DFT results

Q: What does rev-vdW-DF2 give for the reaction TaI5* + AlCl3* → AlCl3I* + TaI4* on the Al-terminated Al3Ta(110) surface (remark: close to its periodic image, so may depend on the cell's size; further bonds break past the saddle)?
A: The TS Ta···I distance (bond cleavage) is 3.31 Å, the TS I···Al distance (bond formation) is 2.97 Å, the ν‡ (magnitude of the imaginary frequency, fixed slab) is 59 cm⁻¹, the q_ads(TS), net Bader charge is -3.35 e and the zero-point energy correction to the forward activation energy is -0.01 eV.

Task: estimate the rev-vdW-DF2 result for adsorbed TaI2 + adsorbed H → adsorbed TaI + adsorbed HI on Si-terminated TaSi2(10-12).
Answer: TS Ta···I distance (bond cleavage) 4.82 Å, TS I···H distance (bond formation) 1.76 Å, ν‡ (magnitude of the imaginary frequency, fixed slab) 32 cm⁻¹, q_ads(TS), net Bader charge 0.37 e and zero-point energy correction to the forward activation energy -0.07 eV